ZnCu2Hf in #225
functional: r2SCAN
V/N: 14.3 Å3/atom

NbAg3F8 in #21
functional: r²SCAN+rVV10
formation energy relative to the convex hull: 144 meV per atom
atomisation energy per atom: 4.11 eV per atom
density: 4.23 g/cm³